[r²SCAN with HSE06's shift] amorphous Zn0.75Si0.17Sn0.08O1.25 (remark: a learned potential made the glass): refractive index n at λ = 633 nm = 1.890
[r²SCAN with HSE06's shift] amorphous Sn0.5Ge0.3Zn0.2O1.8 (remark: a learned potential made the glass): refractive index n at λ = 633 nm = 1.992
[r²SCAN with HSE06's shift] amorphous In0.4Sn0.24Ga0.23Zn0.13O1.56 (remark: a learned potential made the glass): refractive index n at λ = 633 nm = 2.071
[r²SCAN with HSE06's shift] amorphous Ga0.76Zn0.24O1.38 (remark: a learned potential made the glass): refractive index n at λ = 633 nm = 1.902
[r²SCAN with HSE06's shift] amorphous N-Si (45 at.% Si, balance N, 3.076 g/cc) (remark: a learned potential made the glass; this method failed a lab check: refractive index): refractive index n at λ = 633 nm = 2.217
[r²SCAN with HSE06's shift] amorphous silicon lanthanum aluminum oxynitride (La/(Si+La+Al) = 0.14, Al/(Si+La+Al) = 0.05, N/(N+O) = 0.56) (remark: a learned potential made the glass): refractive index n at λ = 633 nm = 1.912
[r²SCAN with HSE06's shift] amorphous Zn0.57Al0.18Si0.18Sn0.07O1.34 (remark: a learned potential made the glass): refractive index n at λ = 633 nm = 1.828
[r²SCAN with HSE06's shift] amorphous Zn0.49Si0.3In0.21O1.41 (remark: a learned potential made the glass): refractive index n at λ = 633 nm = 1.837
[r²SCAN with HSE06's shift] amorphous Si-C (43 at.% C, balance Si, 2.564 g/cc) (remark: a learned potential made the glass; this method failed a lab check: refractive index): refractive index n at λ = 633 nm = 3.251
[r²SCAN with HSE06's shift] amorphous Zn0.52Al0.25Ge0.15In0.08O1.32 (remark: a learned potential made the glass): refractive index n at λ = 633 nm = 1.856
[r²SCAN with HSE06's shift] amorphous Zn0.39Al0.23Sn0.21In0.17O1.41 (remark: a learned potential made the glass): refractive index n at λ = 633 nm = 1.971
[r²SCAN with HSE06's shift] amorphous Sn0.4Ga0.36Al0.24O1.7 (remark: a learned potential made the glass): refractive index n at λ = 633 nm = 1.921